Within PBEsol, the (110) surface of AgSn2 in I4/mmm (4.6 Å film) (remark: doubtful) is found to have a density of states N(E) averaged over approximately EF ± 0.2 eV of 0.352 states/eV per atom. Within LDA, a (110) film of YPtCd (about 8 Å thick) is found to have a density of states N(E) averaged over approximately EF ± 0.2 eV of 0.647 states/eV per atom. Within PBE, a (111)-oriented surface of fluorite-type cobalt disilicide (slab thickness = 18.6 Å) is found to have a density of states N(E) averaged over approximately EF ± 0.2 eV of 0.489 states/eV per atom. Within AM05, a (100)-oriented surface of Ge1 Ni2 Si1 in Pmn2_1 (slab thickness = 10.2 Å) is found to have a density of states N(E) averaged over approximately EF ± 0.2 eV of 0.393 states/eV per atom. Within PBEsol, a (0001) surface slab of Fe3 Ni2 (film thickness ~8 Å, {111}-oriented with respect to the parent cubic axes) is found to have a density of states N(E) averaged over approximately EF ± 0.2 eV of 1.398 states/eV per atom, a spin polarization near EF of -67.62 % and a largest local magnetic moment (spin contribution) of 3.030 Bohr magnetons. A (110)-oriented surface of Li1 O2 Ti1 in P4/mmm (slab thickness = 8.4 Å) was studied in PBEsol, where its density of states N(E) averaged over approximately EF ± 0.2 eV equals 0.257 states/eV per atom. Within PBE+SOC, a (0001)-oriented surface of D019 Ti3In in P6_3/mmc (slab thickness = 9.5 Å) is found to have a density of states N(E) averaged over approximately EF ± 0.2 eV of 1.673 states/eV per atom. Within PBEsol, a (111)-oriented surface of fluorite-type nickel disilicide (slab thickness = 18.7 Å) is found to have a density of states N(E) averaged over approximately EF ± 0.2 eV of 0.310 states/eV per atom. Within PBE, the (010) surface of TiSi in Cmmm (8.4 Å film) is found to have a density of states N(E) averaged over approximately EF ± 0.2 eV of 0.870 states/eV per atom. A 2D slab of Se4 Sn1 Zr1 in P2/m (1 layer thick) was studied in vdW-DF-cx, where its density of states N(E) averaged over approximately EF ± 0.2 eV equals 0.206 states/eV per atom. A sheet of NbSSe in R3m (4 layers) was studied in optB88-vdW, where its density of states N(E) averaged over approximately EF ± 0.2 eV equals 0.909 states/eV per atom. Within PBE, a (110)-oriented surface of Co1 Mn1 Ti2 in P4/mmm (slab thickness = 4.2 Å) is found to have a density of states N(E) averaged over approximately EF ± 0.2 eV of 1.217 states/eV per atom, a spin polarization near EF of -26.95 % and a largest local magnetic moment (spin contribution) of 1.984 Bohr magnetons.